{"compound": "orthorhombic ZrAgIn", "space_group": "Pnma", "system": "(001) surface plane, sites: 1", "method": "RPA, on RPBE's structures", "hydrogen adsorption energy in the random phase approximation [eV]": -0.14, "E_ads^RPA(OH) [eV]": -0.22, "ΔE_H* − ΔE_OH* at the RPA level [eV]": 0.08}
{"compound": "orthorhombic NaSrPd4Si4", "space_group": "Cmmm", "system": "(110) surface plane", "method": "RPA, on RPBE's structures", "hydrogen adsorption energy in the random phase approximation [eV]": -0.51, "E_ads^RPA(CO) [eV]": -0.38, "ΔE_H* − ΔE_CO* at the RPA level [eV]": -0.14}
{"compound": "rhombohedral RuPt", "space_group": "R-3m", "system": "(0001) surface plane, sites: 2", "method": "RPA, on RPBE's structures", "hydrogen adsorption energy in the random phase approximation [eV]": -0.09, "E_ads^RPA(CO) [eV]": -0.76, "ΔE_H* − ΔE_CO* at the RPA level [eV]": 0.68}
{"compound": "monoclinic NiIrGe2", "space_group": "P2_1/m", "system": "(011) surface plane, sites: 1", "method": "RPA, on RPBE's structures", "hydrogen adsorption energy in the random phase approximation [eV]": -0.21}
{"compound": "half-Heusler MgNiSb", "space_group": "F-43m", "system": "(110) surface plane, sites: 1", "method": "RPA, on RPBE's structures", "hydrogen adsorption energy in the random phase approximation [eV]": -0.46}
{"compound": "monoclinic PdGeSb", "space_group": "P2_1/c", "system": "(001) surface plane, sites: 2", "method": "RPA, on RPBE's structures", "hydrogen adsorption energy in the random phase approximation [eV]": 0.16, "E_ads^RPA(CO) [eV]": -0.28, "ΔE_H* − ΔE_CO* at the RPA level [eV]": 0.44}
{"compound": "orthorhombic NiPt2Si6", "space_group": "Immm", "system": "(010) surface plane, sites: 2", "method": "RPA, on RPBE's structures", "hydrogen adsorption energy in the random phase approximation [eV]": 0.23, "E_ads^RPA(CO) [eV]": -0.42, "ΔE_H* − ΔE_CO* at the RPA level [eV]": 0.65}
{"compound": "CoRuP2", "space_group": "Pmn21", "system": "(101) surface, sites: 1", "method": "RPA, on RPBE's structures", "hydrogen adsorption energy in the random phase approximation [eV]": -0.17}
{"compound": "MgPd2Al", "space_group": "Fm-3m", "system": "(110) surface, sites: 1", "method": "RPA, on RPBE's structures", "hydrogen adsorption energy in the random phase approximation [eV]": -0.37}